Q: What does r²SCAN give for rhombohedral iridium sesquiselenide (Ir₂Se₃) (R-3c)?
A: The hole polaron effective mass is 0.43 m_e.